First-principles data

We ran rev-vdW-DF2 on the cyclo[CCHCHCHCH]* → cyclo[CCCHCHCH]* + H* step on η2-CuAl(001) (Al/Cu termination, axes b < c < a) (remark: not checked against measurements) and found that its reaction energy (each species adsorbed separately) is 0.37 eV.

We ran DD-r2SCAN on Fe on Ga's site next to interstitial H in β-Ga2O3 (C2/m) (on the Ga site with 6 O neighbours at a mean 2.00 Å, net spin 4 μB at charge +2 and 5 μB at charge +1) (remark: the pair isn't bound at some charges; such values missed their lab check) and found that its effective phonon energy (charge +2, along the +2/+1 configuration coordinate) is 42 meV, its relaxation energy (charge +1, from the geometry of charge +2) is 1.20 eV, its Huang Rhys factor (charge +1, from the geometry of charge +2) is 24, its effective phonon energy (charge +1, along the +2/+1 configuration coordinate) is 44 meV and its emission width at 0 K (electron capture at charge +2) is 0.63 eV.

When the single-electron reduction [WOCl2(OH)(H2O)2] → [WCl2(OH)3(H2O)]⁻ in aqueous solution is calculated with r2SCAN-D4/SMD//B3LYP-D4 with no outer waters and a literature proton hydration energy (remark: the same calculation in ωB97M-V/SMD missed its lab check; the method's mean absolute error on like measurements is 0.26 V), the standard reduction potential vs SHE is -0.85 V.

We ran optB88-vdW//rev-vdW-DF2 on Ru(acac)3 adsorbed on Ru(10-15) precovered with 5.9 NH per nm² (1.69 nm² cell, acac: acetylacetonate) (remark: the same calculation in rev-vdW-DF2 missed its lab check on clean surfaces; the layer rearranges into a higher form than its reference, and a lower one may exist; the search may have missed a lower arrangement of the layer) and found that its adsorption energy (negative if bound) is -2.62 eV and its change in adsorption energy from the clean surface (positive if weaker) is 3.01 eV.

We ran HSE06-D3//r2SCAN+rVV10 on ethyl mercaptan (C2H5SH) on a bare (110)-oriented GaSb substrate (molecular adsorbate, areal density 0.63 nm⁻²) (remark: the same calculation in r2SCAN+rVV10 missed its lab check) and found that its adsorption energy (negative if bound) is -1.12 eV.

We ran harmonic transition-state theory on RPBE//rev-vdW-DF2 on dissociation of adsorbed Si2H6 into 2 adsorbed SiH3 on the Si-terminated Mo3Si(110) surface precovered with 5.9 I per nm² (lateral cell area: 1.35 nm²) (remark: the layer rearranges into a higher form than its reference, and a lower one may exist) and found that its log10 of the reaction probability per collision from the gas (300 °C, if the layer doesn't block it) is -30.4.

We ran r2SCAN with HSE06 band edges on substitutional Ga on the In site in ordered In0.25Al0.75P (P-43m) (ordered alloy, under the most favorable growth conditions for the defect, Δμ_Ga = -1.05 eV and Δμ_In = -0.76 eV relative to the elemental phases) (remark: not checked against measurements) and found that its formation energy with Fermi level at valence band top (charge 0) is -0.05 eV and its formation energy with Fermi level in mid gap is -0.05 eV.

We ran optB88-vdW on rev-vdW-DF2 geometries on an ordered monolayer of the phosphonic acid C11H23O3P (R-PO(OH)2 → RPO3H* + ½ H2, R = undec-10-enyl) on bare TiN(100) (4.48 molecules per nm², 2 per cell) (remark: not checked against measurements; noisy by about 0.05 eV) and found that its work function of the uncoated surface is 3.19 eV.

We ran PBEsol on HSE06 geometries on substitutional Mn on the Ga site next to substitutional O on the N site in gallium nitride (GaN) (charge 0, spin 5/2, about Cs symmetry, nucleus: Mn with 3 N at 2.05 Å and 1 O at 2.16 Å, part of the defect and with the most spin) (remark: not checked against measurements) and found that its quadrupole coupling eQVzz/h of ⁵⁵Mn is 51.9 MHz.

We ran RPBE on r2SCAN geometries on vacancy-mediated migration of vanadium in ruthenium monosilicide (RuSi) (Pm-3m) (substituting for Si, as a complex with a vacant Si site) (remark: the same calculation in r2SCAN missed its lab check; the lone guest isn't fully relaxed; a moment differs between the k-meshes) and found that its activation energy of diffusion at a fixed vacancy concentration is 3.42 eV.

We ran RPBE on Ag at the Rh Σ3 (111)[1-10] symmetric tilt GB (fcc) (one impurity atom per 0.75 nm²) (remark: only its sign in r2SCAN was checked against measurements) and found that its Rice-Wang change in the work of separation per solute atom (negative if embrittling) (solute at its most stable site on either fracture surface) is -0.96 eV.

We ran PBEsol + non-self-consistent spin-orbit coupling on rescaled r2SCAN geometries on a self-supporting film (orientation (01-11), thickness 1.17 nm) of ditantalum nitride (Ta2N) (P-3m1) (slab of 15 atomic planes cleaved to leave Ta 0.18 Å above the underlying N plane on each face, conduction along [11-2-3] at 300 K) (remark: not checked against measurements) and found that its ballistic conductance per width is 7.60 G₀/nm, its ballistic conductance per cross-sectional area is 0.505 ×10¹⁵ S/m², its ratio to the bulk's ballistic conductance per area is 0.629 and its ratio to the bulk's conductivity (at the same constant relaxation time) is 0.334.

We ran DFT (r2SCAN) on a Zn atom (bonded to 5 O; 3.93 Å from the defect) at interstitial H (charge -1; as H on metal; nearest metals In at 1.9 Å, In at 2.1 Å, Ga at 2.8 Å, In at 3.0 Å and Ga at 3.0 Å) in amorphous In-Ga-Zn oxide (In:Ga:Zn = 1:4:1) (remark: not checked against measurements; a learned potential made the glass; usually not the lowest form at this charge; without the cell's charged background, about 0.2 eV higher per unit of positive charge; with the core hole its sign may differ) and found that its initial-state Zn 1s binding-energy shift (relative to its element's mean in the defect-free film) is -0.28 eV and its initial-state Zn 1s binding-energy shift (relative to the same atom without the defect) is -0.23 eV.

We ran HSE06 ΔSCF on r2SCAN+rVV10 geometries on a surface Ga atom (bonded to 3 As, and to F of the adsorbate; 0.2 Å below the adsorbate-free surface's top heavy atom) beside reacted XeF2 (split into Xe (with no bond to the surface), F (on Ga) and F (on As)) on bare GaAs(110) (coverage 0.74 per nm²) (remark: its lab check passed, but had no case like this; its calibration, in a metal, may not carry over; other products may be lower) and found that its core-level Ga 2p3/2 binding energy (from the vacuum level of the adsorbate-free surface, calibrated to one measured line) is 1121.82 eV.

When a Ga atom (bonded to 5 O and 1 H; to 5 O without the defect; 1.89 Å from the defect) at interstitial H (charge -1; as H on metal; nearest metals In at 1.8 Å, Ga at 1.9 Å, Zn at 2.5 Å, Zn at 3.2 Å and In at 3.3 Å) in amorphous In-Ga-Zn oxide (In:Ga:Zn = 2:1:3) is calculated with DFT (r2SCAN) (remark: not checked against measurements; a learned potential made the glass; usually not the lowest form at this charge; includes a lasting rearrangement of the glass; without the cell's charged background, about 0.2 eV higher per unit of positive charge; with the core hole its sign may differ), the initial-state Ga 1s binding-energy shift (relative to its element's mean in the defect-free film) is -0.01 eV and the initial-state Ga 1s binding-energy shift (relative to the same atom without the defect) is -0.05 eV.

When a K interstitial defect in c-boron nitride is calculated with hybrid DFT (HSE06) (remark: the guest may have taken a host atom's site; this charge state isn't settled), the distance from the K atom to its nearest neighbour, N (charge -2) is 2.01 Å and the distance from the K atom to its nearest neighbour, N (charge -3) is 2.01 Å.

We ran RPBE on P diffusion along the coincident-site Cu(111)/TaN(0001) heterointerface (Ta-terminated, WC-type TaN) (4:3 coincidence cell, rotation angle 30°, TaN strained by -0.6% and -0.6%) (remark: the same calculation in r2SCAN missed its lab check; an idealized interface; may depend on the cell's width) and found that its activation energy in the easiest direction minus the bulk's is -0.60 eV and its activation energy in the easiest direction minus the bulk's, plus the segregation energy is -1.37 eV.

When substitutional C on the O site next to substitutional Mg on the Al site in alpha-alumina (R-3c) (charge 0, spin 1/2, about C1 symmetry, nucleus: Mg with 5 O at 1.94 to 2.17 Å, part of the defect, 2.44 Å from the atom with the most spin) is calculated with hybrid DFT (HSE06) (remark: the isotropic part lacks core polarization), the principal ²⁵Mg hyperfine value (smallest in size) is -0.96 MHz, the principal ²⁵Mg hyperfine value (middle in size) is -0.98 MHz and the principal ²⁵Mg hyperfine value (largest in size) is -3.86 MHz.

When an In atom (bonded to 6 O; 3.18 Å from the defect) at an O vacancy with one H 3.9 Å away (charge -1; as H on metal; the missing O was bonded to 1 In, 2 Ga and 1 Zn; the metals nearest to the vacant site are Ga at 1.8 Å, In at 2.0 Å, In at 2.2 Å, Zn at 2.5 Å and In at 3.2 Å) in amorphous In-Ga-Zn oxide (In:Ga:Zn = 1:2:1) is calculated with LAK on r2SCAN geometries (remark: such values missed their lab check, which had only other elements; a learned potential made the glass; the structure isn't a minimum in HSE06; metals trap two of the electrons, and in HSE06 such forms are almost never as stable as charge +1), the quadrupole coupling C_Q of ¹¹⁵In is -262 MHz.

We ran PW6B95-D3(BJ)//ωB97X-D3(BJ) on the oxidative addition MoI4(g) + N2H4(g) → Mo(NH2)2I4(g) (remark: the same calculation in ωB97M-V missed its lab check on activation energies; a lower saddle may exist) and found that its transition-state enthalpy at 298 K (relative to the separated reactants, triplet path, step 2 of 2) is 55.2 kJ/mol.

We ran optB86b-vdW on a stack of α-In2Se3 (fourfold side up), α-In2Se3 (fourfold side down) and α-In2Se3 (fourfold side down) (bottom to top) in AcBbA BcCaB CaAbC stacking (site order: bottom to top, uppercase = anion) (remark: not checked against measurements; rough, as the gap is nearly or fully closed; sensitive to the choice of valence shells) and found that its interlayer binding energy (per interface) is 19.73 meV/Å².

We ran r2SCAN with HSE06 band edges on Ir on Ti's site in Pb2ZrTiO6 (R3m) (in the growth that favours it most, with chemical potentials relative to the elements of 0 eV for Ir and -7.22 eV for Ti) (remark: an unsure finite-size correction; not checked against measurements) and found that its formation energy with Fermi level at valence band top (charge +5) is -2.43 eV.

We ran TASK on Ge on Si's site near the interface of HfO2/SiO2 on Si(001) (1.2 Å into the amorphous SiO2 from interface 2, the first interface of SiO2 with HfO2, at a site bonded to 4 O) (remark: one site in one model; includes a wider rearrangement of the stack; the same calculation in HSE06 missed its lab check) and found that its transition level above valence band of Si (0/-2) is 0.49 eV.

We ran harmonic transition-state theory on rev-vdW-DF2 on the elementary step CHC* → C2* + H* at the Al/Ru-terminated (110) surface of RuAl (remark: this method missed its lab check on barriers) and found that its log10 of the forward rate constant in s⁻¹ (200 °C) is 2.0, its log10 of the forward rate constant in s⁻¹ (300 °C) is 4.0, its log10 of the forward rate constant in s⁻¹ (400 °C) is 5.5 and its log10 of the backward rate constant in s⁻¹ (300 °C, per site at unit coverages) is 5.7.